DFT (r2SCAN) predicts that a Ga atom (bonded to 5 O; 3.11 Å from the defect) at an O vacancy (charge +2; the missing O was bonded to 1 In and 2 Ga; nearest metals Ga at 2.4 Å, Ga at 2.6 Å, In at 2.6 Å, In at 3.0 Å and Ga at 3.1 Å) in amorphous In-Ga mixed oxide with a molar In-to-Ga ratio of 1:5 (remark: not checked against measurements; a learned potential made the glass; includes a lasting rearrangement of the glass; without the cell's charged background, about 0.2 eV higher per unit of positive charge; with the core hole its sign may differ) has an initial-state Ga 1s core-level binding energy shift relative to the Ga average in the defect-free film of 0.18 eV and an initial-state ΔBE(Ga 1s) vs. the same atom without the defect of 0.27 eV.
DD-RSH-CAM gives a P$_{\mathrm{i}}$ center in luzonite AlAs$_4$Ga$_3$ (ordered alloy) (remark: a lower state may be missing; this method missed its lab check) a most positive stable charge of 1 e and a lowest thermodynamically stable charge state of -1 e.
HSE06 on r²SCAN geometries predicts that a Zn atom (bonded to 4 O; 3.64 Å from the defect) at an O vacancy with one H 3.4 Å away (charge -1; as H on metal; the missing O was bonded to 1 Ga and 2 Zn; the metals nearest to the vacant site are Zn at 1.6 Å, Zn at 1.7 Å, Zn at 2.1 Å, Zn at 2.2 Å and Zn at 3.3 Å) in amorphous InGaZnO_x (In/Ga/Zn molar ratio 1/1/4) (remark: such values missed their lab check; a learned potential made the glass; it may ionize in a larger cell; metals trap two of the electrons, and in HSE06 such forms are almost never as stable as charge +1; includes a lasting rearrangement of the glass) has a zinc-67 quadrupolar coupling C_Q of 20.3 MHz.
transition-state theory on PBEsol with r²SCAN+rVV10's prefactor gives one Cl atom adsorbed on clean p(2×2)-reconstructed Si(100) with asymmetric dimers (remark: the same calculation in r2SCAN+rVV10 missed its lab check on barriers) a rate constant k$_{hop}$(25 °C) per path, easiest direction of 6.8e-08 s⁻¹, a rate constant k$_{hop}$(100 °C) per path, easiest direction of 0.00062 s⁻¹, a rate constant k$_{hop}$(250 °C) per path, easiest direction of 20 s⁻¹ and a rate constant k$_{hop}$(400 °C) per path, easiest direction of 6500 s⁻¹.
LAK on r²SCAN geometries gives a Ga atom (bonded to 5 O at 1.89 to 2.02 Å) (the higher in coupling of 2 such) in Ga$_2$O$_3$ in the amorphous phase (sample 5, generated by quenching, no defect introduced) (remark: such values missed their lab check; a learned potential made the glass) a ⁷¹Ga C_Q of 16.1 MHz.
ωB97M-V/SMD//B3LYP-D4 predicts that the aqueous cleavage of the Si-H bond of SiH(NH2)2-H (a cluster model of hydrogen-rich nitride or polysilazane) by water (3 further explicit waters, in pure water, associative path) (remark: this method missed its lab check; in ωB97M-V/SMD it lies below a neighboring minimum, so is no barrier from that side) has a free energy at 25 °C of the second activated complex (2 hydrogen transfers) relative to the sum of the individual reactant free energies of 50.7 kJ/mol.
DFT-PBEsol predicts that ZrO$_2$:(Mg,Ta) in the polar Pca2₁ phase, on 3.12% and 6.25% of cation sites respectively (stress-free, single Zr$_{29}$Ta$_2$MgO$_{64}$ special quasirandom structure, collective polarization reversal through the Pbcm intermediate with oxygen crossing the cation planes) (remark: not checked against measurements) has a barrier height for polarization switching of 133.2 meV per formula unit, an energy of the polarization-reversed state with respect to the starting state, for a fixed dopant arrangement of -0.9 meV per formula unit and a ferroelectric polarization P$_s$ along c, half of the total reversal 2P_s of 67.2 μC cm⁻².
r²SCAN+rVV10 predicts that a C atom (bonded to H and 2 C, and to 2 Mo of the surface) of intact adsorbed 2,2,6,6-tetramethyl-3,5-heptanedione (enol) on pristine molybdenum (110) substrate (adsorbed at a surface density of 0.65 × 10¹⁴ per cm²) has a r(C-H) of 1.08 angstrom, a shortest C–C bond length of 1.46 angstrom, a largest bonded C–C distance of 1.47 angstrom, a closest C–Mo contact distance to the surface of 2.44 angstrom, a longest C–Mo(surf) bond length of 2.48 angstrom and a perpendicular height above the outermost heavy atom of the adsorbate-free substrate of 2.2 angstrom.